ErNi₂Ge₂ in I4/mmm; GGA-PBEsol; lattice constant a 3.995 Å; lattice constant c 9.799 Å; density 9.128 g/cm³; mean distance to the nearest neighbour 2.479 Å; shortest distance between two atoms 2.325 Å; vs lab value: a = 4.016, c = 9.733 Å (CeAl2Ga2 type)
Al$_{3}$NiCo$_{3}$ in R3m, ruthenium at the cobalt position (RuCo) (site 1 of 3), x_Ru = 16.7%; GGA-PBEsol; lattice constant a 2.667 Å; lattice constant c 42.08 Å; mean distance from the doped site to its 12 nearest neighbours 2.628 Å; change in volume per atom 2.907 %
wurtzite GaAs, hafnium at the gallium position (HfGa), x_Hf = 4.17%; r²SCAN; lattice constant a 4.024 Å; lattice constant c 6.597 Å; mean distance from the doped site to its 4 nearest neighbours 2.579 Å; change in volume per atom 1.664 %
tungstenite (WS$_{2}$) in P6$_{3}$/mmc, ruthenium at the tungsten position (RuW), 1 in every 8 substituted; r2SCAN+D3(BJ); lattice constant a 3.181 Å; lattice constant c 12.32 Å; mean distance from the doped site to its 6 nearest neighbours 2.389 Å; change in volume per atom 0.132 %
ordered Ta$_{0.5}$Nb$_{0.5}$W in F$\bar{4}$3m, zirconium at the tantalum position (ZrTa), x_Zr = 25%; r²SCAN; lattice constant a 6.469 Å; mean distance from the doped site to its 8 nearest neighbours 2.822 Å; change in volume per atom 1.032 %
Cu3Au-type Pt$_{3}$Ti, copper at the titanium position (CuTi), 1 in every 8 substituted; r²SCAN; lattice constant a 3.912 Å; mean distance from the doped site to its 12 nearest neighbours 2.784 Å; change in volume per atom -0.710 %
SnNbTe$_{3}$Se in Pm; r2SCAN+D3(BJ); lattice constant a 6.480 Å; lattice constant b 3.750 Å; lattice constant c 7.237 Å; density 6.361 g/cm³; mean distance to the nearest neighbour 2.721 Å; mean distance from Te to its nearest neighbour 2.826 Å
ZrSSe in P2/m; r2SCAN+D3(BJ); lattice constant a 6.044 Å; lattice constant b 3.728 Å; lattice constant c 6.448 Å
rhombohedral perovskite CuLaO$_{3}$, arsenic at the copper position (AsCu), 1 in every 8 substituted; r²SCAN; lattice constant a 5.517 Å; lattice constant c 13.21 Å; mean distance from the doped site to its 6 nearest neighbours 1.829 Å; change in volume per atom 1.323 %
tetragonal NaAg₂AsO₄ in I4̄2m, tetragonal, Bi_As, 1-in-4 replacement; r²SCAN; lattice constant a 4.925 Å; lattice constant c 10.22 Å; mean distance from the doped site to its 4 nearest neighbours 2.019 Å; change in volume per atom 3.007 %
Hf$_{3}$Te$_{2}$ in I4/mmm, potassium at the hafnium position (KHf) (13-fold site), 1 in every 15 substituted; r2SCAN+rVV10; lattice constant a 3.760 Å; lattice constant c 18.24 Å; mean distance from the doped site to its 13 nearest neighbours 3.476 Å; change in volume per atom 4.228 %
MoZrTi$_{2}$C$_{4}$ in R3m; r²SCAN; lattice constant a 3.131 Å; lattice constant c 30.71 Å; density 6.325 g/cm³; mean distance to the nearest neighbour 2.199 Å; shortest distance between two atoms 2.185 Å